Calculated properties

With HISS, we obtain for an interstitial C atom close to the interface between SiO2 and 4H-SiC(1-100) (1.0 Å past interface 1 into the amorphous SiO2, for q = +2 bound to 1 C + 1 O, for q = -2 bound to 1 O) (remark: one site in one model; shallow levels aren't counted; includes a wider rearrangement of the stack; its rebonding leaves an atom further out short of a bond) a favoured charge state with the Fermi energy at the 4H-SiC VBM of 1 e and a stable charge state at the CBM of 4H-SiC of -1 e.
With HSE06, we obtain for an interstitial H atom close to the interface between Al2O3 and 4H-SiC(0001) (2.5 Å into the 4H-SiC from interface 2, the C face, (000-1), of 4H-SiC against Al2O3, bonded to 1 C + 1 Si at charge +1, bonded to 1 C at charge -1) (remark: one site in one model; shallow levels aren't counted) a favoured charge state with the Fermi energy at the 4H-SiC VBM of 1 e and a stable charge state at the CBM of 4H-SiC of -1 e.